First-principles data

[DFT (r2SCAN)] underdense amorphous InGaZnO4 of density 5.53 g/cm³, O atom (bonded to 1 In, 1 Ga and 1 Zn; 2.96 Å from the defect) at an O vacancy holding one H (charge -1; as H on metal; the missing O was bonded to 1 Ga and 2 Zn; nearest metals Zn at 1.8 Å, Zn at 2.5 Å, Ga at 2.7 Å, Zn at 3.4 Å and Ga at 3.8 Å) (remark: such values missed their lab check; a learned potential made the glass; metals trap two of the electrons, and in HSE06 such forms are almost never as stable as charge +1): ¹⁷O quadrupolar coupling constant C_Q = 3.59 MHz, EFG tensor asymmetry = 0.72